Q: What does PBEsol give for CsCl-type PdMn (-3% (111) biaxial strain, out-of-plane dimension fixed) (remark: not the ground state)?
A: The magnetic moment per atom is 2.15 μB/atom.